Calculated properties

Crystal & System & Method & Shortest bond from adsorbate O to surface Si [Å] & Shortest bond from adsorbate C to surface Ru [Å] & Shortest bond from adsorbate O to surface Ru [Å] & Longest C-C bond length within the adsorbate [Å] & Longest Ru-O bond length within the adsorbate [Å] & Longest C-O bond length within the adsorbate [Å] \\
\hline
Ru(acac)3 adsorbed on Ru(10-15) precovered with 5.9 Si per nm² & 1.69 nm² cell, acac: acetylacetonate & rev-vdW-DF2 & 1.88 & 2.22 & 2.00 & 1.53 & 2.13 & 1.42 \\